Simulation summary

- O vacancy with added H near the Si4O5N2/Si(001) interface, at a depth of 0.6 Å in amorphous Si4O5N2 from interface 1: r2SCAN meta-GGA (remark: one site in one model; shallow levels aren't counted) charge state of lowest formation energy with EF at the silicon valence band edge 1 e, stable charge state with the Fermi level at the conduction band minimum of Si -1 e
- B on Si's site near the interface of SiO2 on Si(001) (model 3), 3.5 Å on the silicon side of interface no. 1: HISS (remark: one site in one model; shallow levels aren't counted) charge state of lowest formation energy with EF at the silicon valence band edge 0.00 e, stable charge state with the Fermi level at the conduction band minimum of Si -1 e
- interstitial H near the interface of Si3N4 on Si(111), 4.1 Å into the Si from interface 2, bonded to 2 Si at charge +1, bonded to 1 Si at charge -1: HSE06 hybrid DFT (remark: one site in one model; shallow levels aren't counted; its depth differs with its charge) charge state of lowest formation energy with EF at the silicon valence band edge 1 e, stable charge state with the Fermi level at the conduction band minimum of Si -1 e
- V_Si near the interface of HfO2/SiO2 on Si(110), at a depth of 4.4 Å in the Si from interface 1, between its upper (110) surface and SiO2, site bound to 4 Si: r2SCAN meta-GGA (remark: one site in one model; shallow levels aren't counted; a nearby site is lower; a lower state of another sort isn't counted) charge state of lowest formation energy with EF at the silicon valence band edge 0.00 e, stable charge state with the Fermi level at the conduction band minimum of Si -2 e